| crystal | symmetry | case | theory | remark | result |
|---|---|---|---|---|---|
| TiTaNbIr | F-43m | - | r²SCAN | - | N(E) within ~0.2 eV of EF 0.762 states/eV per atom; average Fermi velocity 3.619 10⁵ m/s |
| Sc2GeS | P63/mmc | - | AM05 | - | N(E) within ~0.2 eV of EF 0.354 states/eV per atom |
| TiCo2Al3 | P4/mmm | - | r²SCAN | - | N(E) within ~0.2 eV of EF 0.479 states/eV per atom; orientationally averaged unscreened plasma frequency 3.690 eV; Drude ħω_p (ab-plane component) 3.694 eV; free-carrier plasma energy in the c direction 3.683 eV; orientationally averaged ρλ figure of merit 15.09 10⁻¹⁶ Ω m²; product of resistivity and electron mean free path in the ab plane 14.63 10⁻¹⁶ Ω m² |
| Pt2S2SeTe | Pm | - | DFT-LDA | - | N(E) within ~0.2 eV of EF 0.249 states/eV per atom |
| WNbCSi | Pmm2 | - | HSE | - | N(E) within ~0.2 eV of EF 0.306 states/eV per atom; average Fermi velocity 5.312 10⁵ m/s |
| TiAs | P6_3/mmc | - | HSE03 | - | N(E) within ~0.2 eV of EF 0.352 states/eV per atom |
| LaZnCu4 | F-43m | - | r²SCAN | - | N(E) within ~0.2 eV of EF 0.470 states/eV per atom; orientationally averaged unscreened plasma frequency 4.336 eV; orientationally averaged ρλ figure of merit 12.74 10⁻¹⁶ Ω m² |
| V3Sn | P4/mmm | - | DFT-LDA | - | N(E) within ~0.2 eV of EF 0.922 states/eV per atom; average Fermi velocity 2.306 10⁵ m/s |
| Mn5Os | Cmmm | - | GGA-PBEsol | doubtful | N(E) within ~0.2 eV of EF 1.207 states/eV per atom; spin polarization P close to the Fermi level -2.95 %; Hill shear modulus 131.2 GPa; Young's modulus E in the Hill approximation 316.7 GPa; largest single-site spin moment (m_max) 1.511 μ_B; Poisson's ratio (Voigt–Reuss–Hill average) 0.207 |
| Mg2Pb3 | R-3m | - | AM05 | doubtful | N(E) within ~0.2 eV of EF 0.504 states/eV per atom |
| Zr2TiAu | P4/mmm | -1.6% biaxial strain in the (100) plane | r²SCAN-L | - | N(E) within ~0.2 eV of EF 0.903 states/eV per atom; average Fermi velocity 2.602 10⁵ m/s; strain-induced change in total energy 6.193 meV/atom; mean biaxial stress (tension positive) -3.015 GPa |
| La2AgIn3 | Cm | - | HSE | - | N(E) within ~0.2 eV of EF 0.562 states/eV per atom |